amorphous InGaZnO_x (In/Ga/Zn molar ratio 2/3/1), O atom (bonded to 1 In, 2 Ga and 1 Zn; 3.00 Å from the defect) at interstitial H (charge -1; as a hydroxyl; nearest metals Zn at 2.2 Å, In at 2.4 Å, In at 2.6 Å, In at 2.8 Å and Ga at 3.3 Å)
functional: LAK on r²SCAN geometries
remark: such values missed their lab check; a learned potential made the glass; metals trap two of the electrons, and in HSE06 such forms are almost never as stable as charge +1
¹⁷O C_Q: 6.16 MHz

a-InGaO (In:Ga = 1:5), O atom (bonded to 3 Ga; 2.87 Å from the defect) at an O vacancy holding one H (charge +1; as H on metal; the missing O was bonded to 3 Ga; nearest metals Ga at 1.9 Å, Ga at 2.1 Å, Ga at 2.4 Å, Ga at 3.4 Å and Ga at 3.6 Å)
functional: LAK on r²SCAN geometries
remark: such values missed their lab check; a learned potential made the glass; includes a lasting rearrangement of the glass
¹⁷O C_Q: 3.51 MHz

a-InGaO (In:Ga = 1:2), O atom (bonded to 3 Ga at 1.85 to 1.96 Å) (the lower in coupling of 2 such), sample 4, generated by quenching, no defect introduced
functional: HSE06 on r²SCAN geometries
remark: such values missed their lab check; a learned potential made the glass
¹⁷O C_Q: 5.50 MHz

a-GaZnO (Ga:Zn = 1:1), O atom (bonded to 1 Ga and 2 Zn; 2.87 Å from the defect) at interstitial H (charge -1; as H on metal; nearest metals Zn at 1.6 Å, Zn at 2.2 Å, Zn at 2.4 Å, Zn at 2.8 Å and Ga at 2.8 Å)
functional: DFT-r2SCAN
remark: such values missed their lab check; a learned potential made the glass; usually not the lowest form at this charge; includes a lasting rearrangement of the glass
¹⁷O C_Q: -4.46 MHz
electric field gradient asymmetry parameter: 0.87

amorphous InGaZnO_x (In/Ga/Zn molar ratio 3/2/1), O atom (bonded to 2 In and 2 Zn; 3.90 Å from the defect) at interstitial H (charge +1; as a hydroxyl; nearest metals Ga at 2.4 Å, Zn at 2.7 Å, In at 2.7 Å, Ga at 2.8 Å and In at 3.2 Å)
functional: LAK on r²SCAN geometries
remark: such values missed their lab check; a learned potential made the glass
¹⁷O C_Q: -1.47 MHz

amorphous InGaZnO_x (In/Ga/Zn molar ratio 1/3/6), O atom (bonded to 2 Ga and 1 Zn; 3.16 Å from the defect) at an O vacancy (charge 0; the missing O was bonded to 2 Ga and 1 Zn; nearest metals Ga at 1.0 Å, Ga at 2.0 Å, Zn at 2.4 Å, Zn at 3.1 Å and Zn at 3.6 Å)
functional: DFT-r2SCAN
remark: such values missed their lab check; a learned potential made the glass
¹⁷O C_Q: 5.16 MHz
electric field gradient asymmetry parameter: 0.82

amorphous Ga-Zn oxide (Ga:Zn = 2:1), O atom (bonded to 2 Ga and 2 Zn; 3.84 Å from the defect) at interstitial H (charge -1; as H on metal; nearest metals Ga at 1.6 Å, Zn at 2.5 Å, Zn at 3.0 Å, Zn at 3.1 Å and Zn at 3.2 Å)
functional: HSE06 on r²SCAN geometries
remark: such values missed their lab check; a learned potential made the glass; usually not the lowest form at this charge
¹⁷O C_Q: 4.23 MHz

amorphous In-Ga-Zn oxide (In:Ga:Zn = 1:4:1), O atom (bonded to 2 Ga and 1 Zn; 3.65 Å from the defect) at interstitial H (charge -1; as a hydroxyl; nearest metals Zn at 2.7 Å, In at 2.7 Å, In at 3.1 Å, Zn at 3.2 Å and Ga at 3.3 Å)
functional: LAK on r²SCAN geometries
remark: such values missed their lab check; a learned potential made the glass; metals trap two of the electrons, and in HSE06 such forms are almost never as stable as charge +1
¹⁷O C_Q: 4.49 MHz